[optB88-vdW] monoclinic Ag₃PtAu₂ [#5]: density of states within about 0.4 eV of the Fermi energy = 0.312 states/eV per atom
[r2SCAN meta-GGA] trigonal Si₃C [#156]: density of states within about 0.4 eV of the Fermi energy = 0.200 states/eV per atom
[r2SCAN+SOC] monoclinic Ta₂Nb₄C₃ [#8]: density of states within about 0.4 eV of the Fermi energy = 0.334 states/eV per atom
[DFT (PBE)] rhombohedral Hf₂NP [#166]: density of states within about 0.4 eV of the Fermi energy = 0.256 states/eV per atom
[optB86b-vdW] rhombohedral ordered Cd₀.₇₅Mg₀.₂₅Se [#166]: density of states within about 0.4 eV of the Fermi energy = 0.273 states/eV per atom
[DFT (PBEsol)] monoclinic RhMnS₄ [#14] (remark: doubtful): density of states within about 0.4 eV of the Fermi energy = 0.177 states/eV per atom
[TPSS] trigonal NbMoCSi [#156] (remark: doubtful: the average over energy may be far from the value at the Fermi level itself, and can even change the other way): density of states within about 0.4 eV of the Fermi energy = 0.604 states/eV per atom
[r2SCAN+rVV10] trigonal TaW₃Se₄Te₄ [#156], neutral Te-on-Se antisite defect (site 1 of 4), cell size N_atoms = 36: density of states within about 0.4 eV of the Fermi energy = 0.212 states/eV per atom
[SCAN] trigonal Sn₂SSeTe₂ [#156], neutral Te monovacancy (site 2 of 2), cell size N_atoms = 24: density of states within about 0.4 eV of the Fermi energy = 0.354 states/eV per atom
[r2SCAN meta-GGA] rhombohedral Ni₄AgCuSn₂ [#166], Mn-on-Ni substitution (next to 3 Ag, 1 Cu, 6 Ni and 4 Sn), 25% Mn substitution: density of states within about 0.4 eV of the Fermi energy = 0.530 states/eV per atom, spin polarisation near the Fermi level = -19.24 %, M_tot per cell = 4.133 μ_B, maximum atom-resolved spin moment = 3.892 μ_B
[optB88-vdW] ordered W₀.₅Mo₀.₅Te₂, nanosheet: density of states within about 0.4 eV of the Fermi energy = 0.263 states/eV per atom
[DFT (PBE)] hexagonal Ti₃V₂Si₃ [#193], neutral Ti-on-vanadium antisite defect, cell size N_atoms = 32: density of states within about 0.4 eV of the Fermi energy = 0.669 states/eV per atom